Calculated properties

| Formula | Symmetry | System | Functional | Remark | Result |
|---|---|---|---|---|---|
| τ-MnAl | P4/mmm | -2.4% biaxial strain in the (110) plane, other dimensions held | HSE03 | - | net spin moment 1.8 Bohr magnetons per atom |
| Cd5ZnS2Te4 | #156 | - | Stillinger-Weber (force field) | - | polycrystalline shear modulus in the Voigt-Reuss-Hill approximation 24.30 GPa; Hill-averaged Young's modulus 62.60 GPa; C11 81.47 GPa; C12 32.16 GPa; C13 31.30 GPa; C33 91.18 GPa |
| MgZnO2 | P-6m2 | at 4 GPa | HSE06+BSE | - | refractive index n at 589 nm with electron-hole interaction 1.968 |
| Co2Sn3Pb | #42 | under an applied pressure of 8 GPa | hybrid DFT (HSE06) | without LO-TO splitting | top zone-centre optical mode 252 cm^-1 |